PW6B95-D3(BJ)//ωB97X-D3(BJ) run on exchange reaction GeH3Cl(g) + AlH3(g) → GeH4(g) + AlH2Cl(g) (remark: not checked against measurements) finished: ΔH_r(T = 298 K) = -96.9 kJ mol⁻¹
r2SCAN-D4//ωB97X-D3(BJ) run on gas-phase protolysis Sc(Me-amd)Cp2 + CH3OH → Sc(Me-amd)(CH3O)Cp + CpH, Me-amd: N,N'-dimethylacetamidinate (remark: the same calculation in ωB97M-V missed its lab check on transition metals' reaction enthalpies) finished: ΔH_r(T = 298 K) = 16.8 kJ mol⁻¹
ωB97M-V//ωB97X-D3(BJ) run on gas-phase reaction GeH4 + CH3C(O)OH → GeH3OC(CH3)(O) + H2 finished: ΔH_r(T = 298 K) = -23.5 kJ mol⁻¹, Gibbs free energy of the products relative to the reactants at 100 °C and 1 bar = -14.0 kJ mol⁻¹, Gibbs free energy of the products relative to the reactants at 200 °C and 1 bar = -11.9 kJ mol⁻¹, Gibbs free energy of the products relative to the reactants at 300 °C and 1 bar = -10.2 kJ mol⁻¹, Gibbs free energy of the products relative to the reactants at 400 °C and 1 bar = -8.8 kJ mol⁻¹
PW6B95-D3(BJ)//ωB97X-D3(BJ) run on gas-phase abstraction pathway from Zn(CH3)2 + O to Zn(CH2)(CH3) + OH finished: ΔH_r(T = 298 K) = -7.3 kJ mol⁻¹
PW6B95-D3(BJ)//ωB97X-D3(BJ) run on gas-phase protolysis Rh(CH2CHCHCH2)Cp + CH3C(O)OH → Rh(CH2CHCHCH2)(CH3C(O)O) + CpH (remark: the same calculation in ωB97M-V missed its lab check on transition metals' reaction enthalpies) finished: ΔH_r(T = 298 K) = 99.0 kJ mol⁻¹
ωB97M-V//ωB97X-D3(BJ) run on the gas-phase ligand exchange TaH3Cl2 + AlH3 → TaH4Cl + AlH2Cl (remark: not checked against measurements) finished: ΔH_r(T = 298 K) = 39.8 kJ mol⁻¹, Gibbs free energy of the products relative to the reactants at 100 °C and 1 bar = 32.3 kJ mol⁻¹, Gibbs free energy of the products relative to the reactants at 200 °C and 1 bar = 30.1 kJ mol⁻¹, Gibbs free energy of the products relative to the reactants at 300 °C and 1 bar = 27.8 kJ mol⁻¹, Gibbs free energy of the products relative to the reactants at 400 °C and 1 bar = 25.5 kJ mol⁻¹
r2SCAN-D4//ωB97X-D3(BJ) run on gas-phase reaction Al(CH3)2Cl + H2O2 → Al(CH3)(OOH)Cl + CH4 finished: ΔH_r(T = 298 K) = -158.3 kJ mol⁻¹
PBE0-D3(BJ)//ωB97X-D3(BJ) run on the gas-phase ligand exchange TaH2I3 + AlH3 → TaH3I2 + AlH2I (remark: not checked against measurements) finished: ΔH_r(T = 298 K) = 5.2 kJ mol⁻¹
r2SCAN-D4//ωB97X-D3(BJ) run on the gas-phase reaction Hf(CH3)2Cp2 + SiCl(OSiH3)3 → Hf(CH3)2CpCl + Si(OSiH3)3(cyclo[CHCHCHCHCH]), second reactant: a molecular model of a chloride; surface modeled: silica (remark: not checked against measurements) finished: ΔH_r(T = 298 K) = 47.1 kJ mol⁻¹
r2SCAN-D4//ωB97X-D3(BJ) run on gas-phase ligand exchange Sb(N(CH3)2)3 + SiH2Cl2 → Sb(N(CH3)2)2Cl + SiH2ClN(CH3)2 (remark: not checked against measurements) finished: ΔH_r(T = 298 K) = -63.2 kJ mol⁻¹
r2SCAN-D4//ωB97X-D3(BJ) run on gas-phase F/N(CH3)2 exchange between HfF4 and Al(N(CH3)2)3 yielding Hf(N(CH3)2)F3 and Al(N(CH3)2)2F (remark: not checked against measurements) finished: ΔH_r(T = 298 K) = -0.5 kJ mol⁻¹
r2SCAN-D4//ωB97X-D3(BJ) run on gas-phase reaction Ta(CH3)Cl2F2 + HF → TaCl2F3 + CH4 (remark: the same calculation in ωB97M-V missed its lab check on transition metals' reaction enthalpies) finished: ΔH_r(T = 298 K) = -171.3 kJ mol⁻¹
ωB97M-V//ωB97X-D3(BJ) run on gas-phase reaction SiCl3F + HCl → SiCl4 + HF finished: ΔH_r(T = 298 K) = 53.4 kJ mol⁻¹, Gibbs free energy of the products relative to the reactants at 100 °C and 1 bar = 58.4 kJ mol⁻¹, Gibbs free energy of the products relative to the reactants at 200 °C and 1 bar = 59.7 kJ mol⁻¹, Gibbs free energy of the products relative to the reactants at 300 °C and 1 bar = 61.0 kJ mol⁻¹, Gibbs free energy of the products relative to the reactants at 400 °C and 1 bar = 62.2 kJ mol⁻¹
PW6B95-D3(BJ)//ωB97X-D3(BJ) run on the gas-phase silylation ReCl5 + Si2H6 → Re(SiH3)Cl4 + SiH3Cl (remark: not checked against measurements; strong spin-orbit coupling is left out) finished: ΔH_r(T = 298 K) = -60.1 kJ mol⁻¹
PBE0-D3(BJ)//ωB97X-D3(BJ) run on the gas-phase oxidative addition Pt(CH2CHCH2)2 + H2O → PtH(CH2CHCH2)2(OH) (remark: the same calculation in ωB97M-V missed its lab check on transition metals' reaction enthalpies; the path may end in a higher isomer of the product) finished: ΔH_r(T = 298 K) = 121.3 kJ mol⁻¹
PW6B95-D3(BJ)//ωB97X-D3(BJ) run on gas-phase reaction Mo(NH2)3Cl + NH3 → Mo(NH2)4 + HCl (remark: the same calculation in ωB97M-V missed its lab check on transition metals' reaction enthalpies) finished: ΔH_r(T = 298 K) = 85.9 kJ mol⁻¹